When ZrIr (211) (space group Pnma, #62) is calculated with PBEsol, the surface energy γ is 2.0 J/m^2.

When Mg$_{2}$CoNi$_{3}$ (21$\bar{3}$0) (space group P6$_{3}$/mmc, #194) is calculated with r2SCAN, the surface energy γ is 1.8 J/m^2.

When Tl$_{3}$TaS$_{4}$ (110) (space group I$\bar{4}$3m, #217) is calculated with r2SCAN (remark: may be polar), the surface energy γ is 0.6 J/m^2.

We ran r2SCAN on the (211) surface of YAlGeO5 (space group Pbam) and found that its surface energy γ is 1.5 J/m^2.

When the (001) surface of FeRuIrGe (space group P4/nmm) is calculated with r2SCAN, the surface energy γ is 1.4 J/m^2.

We ran r2SCAN on the (0001) surface of KScZr2O2N2 (space group R3m) and found that its surface energy γ is 0.5 J/m^2.

We ran r2SCAN on Ga$_{23}$Sn$_{2}$As$_{11}$P$_{12}$ (11$\bar{2}$0) (space group P3m1, #156) and found that its surface energy γ is 0.7 J/m^2.

We ran r2SCAN on LiSrCaMg$_{2}$AlN$_{4}$ (101) (space group P2/m, #10) and found that its surface energy γ is 0.9 J/m^2.

When orthorhombic calcium zirconium trioxide (112) (space group Pnma, #62) is calculated with r2SCAN, the surface energy γ is 1.4 J/m^2.

When Ca$_{48}$HfAl$_{17}$ (10$\bar{1}$) (space group P$\bar{1}$, #2) is calculated with r2SCAN (remark: perhaps lowered by a distortion), the surface energy γ is 0.7 J/m^2.

When the (1-10) surface of Mn13Ge2 (space group P-1) is calculated with r2SCAN, the surface energy γ is 1.4 J/m^2.

When MgSnP$_{2}$ (001) (space group I$\bar{4}$2d, #122) is calculated with r2SCAN+rVV10, the surface energy γ is 1.0 J/m^2.

We ran r2SCAN on WNiB$_{2}$ (101) (space group Cmcm, #63) and found that its surface energy γ is 2.3 J/m^2.

When W$_{3}$Co$_{2}$SiC (100) (space group Fd$\bar{3}$m, #227) is calculated with r2SCAN, the surface energy γ is 3.4 J/m^2.

We ran r2SCAN on Hf$_{2}$Zr$_{6}$N (10$\bar{1}$0) (space group P$\bar{3}$m1, #164) and found that its surface energy γ is 1.9 J/m^2.

We ran r2SCAN on LaPt$_{4}$In (110) (space group F$\bar{4}$3m, #216) and found that its surface energy γ is 1.2 J/m^2.